First-principles data

When orthorhombic Pb$_3$Hf$_3$N$_8$ (#44) is calculated with DFT-r2SCAN, the calculated minimum direct band gap is 0.246 eV. We ran SevenNet-l3i5 (machine-learned potential) on ScCu3In2O6 (C2/m) (+0.5% uniaxial strain along [010]) and found that its E$_{strained}$ − E$_{unstrained}$ is 0.125 meV per atom and its σ (uniaxial, tension positive) is 0.574 GPa.